First-principles data

When a near-interface interstitial H atom in the Al2SiO5-on-GaN(0001) stack (a-Al2SiO5 on N-face GaN(000-1), interface 2, 3.3 Å into the a-Al2SiO5, 1 O neighbours for q = +1, 2 Al for q = -1) is calculated with hybrid DFT (HSE06) (remark: one site in one model; this method missed its lab check), the one third of the trace of the 1H hyperfine tensor A, atom with the most spin, charge state 0 is 1438.6 MHz.